DFT results

LAK on r2SCAN geometries gives an O atom (bonded to 3 Ga; 3.42 Å from the defect) at an O vacancy (charge +2; the missing O was bonded to 3 Ga; nearest metals Ga at 2.1 Å, Ga at 2.6 Å, Ga at 2.7 Å, Ga at 2.9 Å and Ga at 3.8 Å) in amorphous oxide of Ga and Zn in the atomic ratio 5:1 (remark: such values missed their lab check; a learned potential made the glass; includes a lasting rearrangement of the glass) an electric quadrupole coupling constant C_Q of the O-17 nucleus of 6.47 MHz.
HSE06 on r2SCAN geometries predicts that an O atom (bonded to 1 In and 3 Zn; 3.77 Å from the defect) at interstitial H (charge -1; as a hydroxyl; nearest metals Zn at 2.3 Å, Zn at 2.3 Å, Zn at 2.5 Å, Zn at 2.5 Å and In at 2.6 Å) in amorphous oxide of In and Zn in the atomic ratio 1:5 (remark: such values missed their lab check; a learned potential made the glass; it may ionize in a larger cell; metals trap two of the electrons, and in HSE06 such forms are almost never as stable as charge +1) has an electric quadrupole coupling constant C_Q of the O-17 nucleus of -1.26 MHz.
r2SCAN with semicore states predicts that an O atom (bonded to 1 In, 1 Ga and 2 Zn at 1.84 to 2.22 Å) in In-Ga-Zn oxide (amorphous, 2:1:3 metal atomic ratio) (quenched structure 6, no defects) (remark: such values missed their lab check; a learned potential made the glass) has an electric quadrupole coupling constant C_Q of the O-17 nucleus of -2.44 MHz.
HSE06 on r2SCAN geometries gives an O atom (bonded to 2 Ga and 2 Zn; 2.72 Å from the defect) at an O vacancy holding one H (charge -1; as H on metal; the missing O was bonded to 2 Ga and 1 Zn; nearest metals Ga at 1.4 Å, Ga at 2.1 Å, Zn at 2.6 Å, Ga at 2.9 Å and Ga at 3.1 Å) in In-Ga-Zn oxide (amorphous, 1:2:1 metal atomic ratio) (remark: such values missed their lab check; a learned potential made the glass; it may ionize in a larger cell; metals trap two of the electrons, and in HSE06 such forms are almost never as stable as charge +1) an electric quadrupole coupling constant C_Q of the O-17 nucleus of 2.08 MHz.
r²SCAN gives an O atom (bonded to 4 In; 3.53 Å from the defect) at interstitial H (charge -1; as H on metal; nearest metals In at 1.9 Å, In at 2.0 Å, In at 2.9 Å, In at 3.1 Å and In at 3.3 Å) in amorphous In-Zn oxide (In:Zn = 5:1) (remark: such values missed their lab check; a learned potential made the glass; usually not the lowest form at this charge; includes a lasting rearrangement of the glass) an electric quadrupole coupling constant C_Q of the O-17 nucleus of -2.39 MHz and an EFG tensor asymmetry of 0.36.
r²SCAN predicts that an O atom (bonded to 2 In and 2 Zn; 2.61 Å from the defect) at interstitial H (charge -1; as H on metal; nearest metals In at 1.8 Å, In at 2.1 Å, In at 2.4 Å, Zn at 3.0 Å and Zn at 3.1 Å) in amorphous oxide of In and Zn in the atomic ratio 2:1 (remark: such values missed their lab check; a learned potential made the glass; usually not the lowest form at this charge) has an electric quadrupole coupling constant C_Q of the O-17 nucleus of 2.70 MHz and an EFG tensor asymmetry of 0.45.
LAK on r2SCAN geometries predicts that an O atom (bonded to 1 In and 2 Ga; 2.91 Å from the defect) at an O vacancy with one H 2.3 Å away (charge -1; as H on metal; the missing O was bonded to 4 In; the metals nearest to the vacant site are Ga at 1.6 Å, In at 2.2 Å, In at 2.3 Å, In at 2.6 Å and In at 3.7 Å) in amorphous In-Ga oxide (In:Ga = 3:1) (remark: such values missed their lab check; a learned potential made the glass; it may ionize in a larger cell; metals trap two of the electrons, and in HSE06 such forms are almost never as stable as charge +1) has an electric quadrupole coupling constant C_Q of the O-17 nucleus of 4.24 MHz.
HSE06 on r2SCAN geometries predicts that an O atom (bonded to 3 In; 3.59 Å from the defect) at an O vacancy holding two H (charge +2; as one H on metal and a hydroxyl; the missing O was bonded to 1 In, 2 Ga and 1 Zn; nearest metals Ga at 1.7 Å, Zn at 2.0 Å, In at 2.2 Å, Ga at 2.9 Å and In at 3.8 Å) in In-Ga-Zn oxide (amorphous, 2:1:1 metal atomic ratio) (remark: such values missed their lab check; a learned potential made the glass) has an electric quadrupole coupling constant C_Q of the O-17 nucleus of 5.80 MHz.
HSE06 on r2SCAN geometries predicts that an O atom (bonded to 2 Ga and 1 Zn; 2.89 Å from the defect) at interstitial H (charge +1; as a hydroxyl; nearest metals Ga at 2.5 Å, Zn at 2.6 Å, Ga at 3.2 Å, Zn at 3.3 Å and Ga at 3.3 Å) in amorphous oxide of Ga and Zn in the atomic ratio 2:1 (remark: such values missed their lab check; a learned potential made the glass; includes a lasting rearrangement of the glass; the sign means little, as η is near 1) has an electric quadrupole coupling constant C_Q of the O-17 nucleus of 5.01 MHz.
r2SCAN with semicore states predicts that an O atom (bonded to 2 Ga and 1 Zn at 1.85 to 1.98 Å) in In-Ga-Zn oxide (amorphous, 4:1:1 metal atomic ratio) (quenched structure 5, no defects) (remark: such values missed their lab check; a learned potential made the glass) has an electric quadrupole coupling constant C_Q of the O-17 nucleus of 5.78 MHz.
LAK on r2SCAN geometries predicts that an O atom (bonded to 2 In and 2 Zn; 2.75 Å from the defect) at an O vacancy holding one H (charge -1; as H on metal; the missing O was bonded to 1 Ga and 2 Zn; nearest metals Zn at 1.4 Å, Ga at 1.8 Å, Zn at 2.0 Å, Zn at 3.4 Å and In at 3.6 Å) in In-Ga-Zn oxide (amorphous, 1:1:4 metal atomic ratio) (remark: such values missed their lab check; a learned potential made the glass; it may ionize in a larger cell; metals trap two of the electrons, and in HSE06 such forms are almost never as stable as charge +1) has an electric quadrupole coupling constant C_Q of the O-17 nucleus of 1.12 MHz.
LAK on r2SCAN geometries predicts that an O atom (bonded to 1 In and 2 Ga; 2.78 Å from the defect) at an O vacancy (charge 0; the missing O was bonded to 1 In and 2 Ga; nearest metals Ga at 1.4 Å, In at 1.7 Å, Ga at 2.6 Å, Ga at 3.5 Å and Ga at 3.5 Å) in amorphous oxide of In and Ga in the atomic ratio 1:5 (remark: such values missed their lab check; a learned potential made the glass; includes a lasting rearrangement of the glass) has an electric quadrupole coupling constant C_Q of the O-17 nucleus of 5.23 MHz.
LAK on r2SCAN geometries gives an O atom (bonded to 2 In and 1 Ga; 3.76 Å from the defect) at an O vacancy with one H 4.2 Å away (charge -1; as H on metal; the missing O was bonded to 2 In and 1 Zn; the metals nearest to the vacant site are In at 1.6 Å, In at 1.8 Å, Zn at 2.2 Å, Zn at 2.6 Å and In at 3.4 Å) in low-density non-crystalline InGaZnO4 (mass density 5.24 g/cm³) (remark: such values missed their lab check; a learned potential made the glass; metals trap two of the electrons, and in HSE06 such forms are almost never as stable as charge +1) an electric quadrupole coupling constant C_Q of the O-17 nucleus of 6.16 MHz.
r²SCAN gives an O atom (bonded to 2 In and 1 Zn; 3.13 Å from the defect) at an O vacancy (charge 0; the missing O was bonded to 1 In, 1 Ga and 1 Zn; nearest metals Ga at 1.7 Å, Zn at 1.8 Å, Zn at 2.6 Å, In at 2.9 Å and Ga at 3.7 Å) in In-Ga-Zn oxide (amorphous, 2:1:2 metal atomic ratio) (remark: such values missed their lab check; a learned potential made the glass) an electric quadrupole coupling constant C_Q of the O-17 nucleus of 5.25 MHz and an EFG tensor asymmetry of 0.28.
LAK on r2SCAN geometries predicts that an O atom (bonded to 3 Ga; 2.98 Å from the defect) at an O vacancy holding one H (charge -1; as H on metal; the missing O was bonded to 3 Ga; nearest metals Ga at 1.4 Å, Ga at 1.7 Å, Ga at 2.1 Å, Ga at 3.1 Å and Ga at 3.5 Å) in a-Ga2O3 (remark: such values missed their lab check; a learned potential made the glass; metals trap two of the electrons) has an electric quadrupole coupling constant C_Q of the O-17 nucleus of 4.73 MHz.
LAK on r2SCAN geometries predicts that an O atom (bonded to 1 In and 2 Ga at 1.82 to 2.09 Å) in amorphous oxide of In and Ga in the atomic ratio 1:1 (quenched structure 6, no defects) (remark: such values missed their lab check; a learned potential made the glass) has an electric quadrupole coupling constant C_Q of the O-17 nucleus of 4.68 MHz.
HSE06 on r2SCAN geometries predicts that an O atom (bonded to 1 Ga and 3 Zn; 2.95 Å from the defect) at an O vacancy holding one H (charge +1; as H on metal; the missing O was bonded to 2 Ga and 1 Zn; nearest metals Ga at 1.5 Å, Ga at 2.1 Å, Zn at 2.3 Å, Ga at 3.3 Å and Ga at 3.4 Å) in amorphous oxide of Ga and Zn in the atomic ratio 1:1 (remark: such values missed their lab check; a learned potential made the glass) has an electric quadrupole coupling constant C_Q of the O-17 nucleus of 1.58 MHz.
HSE06 on r2SCAN geometries predicts that an O atom (bonded to 1 Ga and 2 Zn; 3.75 Å from the defect) at an O vacancy (charge +2; the missing O was bonded to 3 Zn; nearest metals Zn at 2.1 Å, Zn at 2.7 Å, Zn at 2.7 Å, Ga at 3.2 Å and Zn at 3.3 Å) in amorphous Ga-Zn oxide (Ga:Zn = 1:2) (remark: such values missed their lab check; a learned potential made the glass; includes a lasting rearrangement of the glass) has an electric quadrupole coupling constant C_Q of the O-17 nucleus of 5.00 MHz.
r²SCAN predicts that an O atom (bonded to 3 Ga; 2.85 Å from the defect) at an O vacancy (charge 0; the missing O was bonded to 2 Ga and 1 Zn; nearest metals Zn at 1.3 Å, Ga at 1.5 Å, Ga at 2.9 Å, Ga at 3.2 Å and Ga at 3.3 Å) in amorphous In-Ga-Zn oxide (In:Ga:Zn = 1:4:1) (remark: such values missed their lab check; a learned potential made the glass) has an electric quadrupole coupling constant C_Q of the O-17 nucleus of 5.96 MHz and an EFG tensor asymmetry of 0.59.
HSE06 on r2SCAN geometries predicts that an O atom (bonded to 4 Zn; 2.88 Å from the defect) at an O vacancy holding two H (charge +2; as one H on metal and a hydroxyl; the missing O was bonded to 2 Ga and 1 Zn; nearest metals Ga at 1.7 Å, Zn at 2.0 Å, Ga at 2.9 Å, Zn at 3.0 Å and Ga at 3.3 Å) in amorphous oxide of Ga and Zn in the atomic ratio 1:5 (remark: such values missed their lab check; a learned potential made the glass) has an electric quadrupole coupling constant C_Q of the O-17 nucleus of 2.59 MHz.
HSE06 on r2SCAN geometries predicts that an O atom (bonded to 1 In, 1 Ga and 2 Zn; 3.71 Å from the defect) at an O vacancy holding two H (charge +2; as one H on metal and a hydroxyl; the missing O was bonded to 1 Ga and 3 Zn; nearest metals Zn at 1.8 Å, Zn at 1.9 Å, Ga at 2.2 Å, Zn at 2.9 Å and Ga at 3.3 Å) in amorphous In-Ga-Zn oxide (In:Ga:Zn = 1:3:2) (remark: such values missed their lab check; a learned potential made the glass) has an electric quadrupole coupling constant C_Q of the O-17 nucleus of 2.44 MHz.
HSE06 on r2SCAN geometries predicts that an O atom (bonded to 4 In; 3.79 Å from the defect) at interstitial H (charge -1; as a hydroxyl; nearest metals Ga at 2.7 Å, Zn at 2.7 Å, In at 2.8 Å, In at 3.0 Å and In at 3.2 Å) in In-Ga-Zn oxide (amorphous, 10:1:1 metal atomic ratio) (remark: such values missed their lab check; a learned potential made the glass; it may ionize in a larger cell; metals trap two of the electrons, and in HSE06 such forms are almost never as stable as charge +1; includes a lasting rearrangement of the glass) has an electric quadrupole coupling constant C_Q of the O-17 nucleus of -2.49 MHz.
LAK on r2SCAN geometries predicts that an O atom (bonded to 1 In and 3 Zn at 1.93 to 2.15 Å) in amorphous oxide of In and Zn in the atomic ratio 1:2 (quenched structure 7, no defects) (remark: such values missed their lab check; a learned potential made the glass) has an electric quadrupole coupling constant C_Q of the O-17 nucleus of 2.22 MHz.
LAK on r2SCAN geometries predicts that an O atom (bonded to 1 In and 2 Ga; to 2 In and 2 Ga without the defect; 2.60 Å from the defect) at an O vacancy holding two H (charge 0; as two H on metals; the missing O was bonded to 1 In, 1 Ga and 1 Zn; nearest metals Ga at 1.8 Å, Zn at 1.9 Å, In at 2.2 Å, Ga at 3.2 Å and Ga at 3.5 Å) in amorphous In-Ga-Zn oxide (In:Ga:Zn = 3:2:1) (remark: such values missed their lab check; a learned potential made the glass) has an electric quadrupole coupling constant C_Q of the O-17 nucleus of 4.10 MHz.